First-principles data

We ran PBEsol on Ta2NbPO10 (Cm) (on the lattice of Ta2NbVO10) and found that its mean distance to the nearest neighbour is 1.761 Å and its mean distance from the P site to its 5 nearest neighbours is 1.783 Å.

When TiSn₂S₂Te₂Se₂ (C2/m, monoclinic) ((100) in-plane biaxial strain of -3%, no out-of-plane cell relaxation) is calculated with r2SCAN+D3(BJ), the mean distance to the nearest neighbour is 2.592 Å, the shortest distance from Se to its first shell of neighbours is 2.569 Å and the longest distance from Se to its first shell of neighbours is 2.678 Å.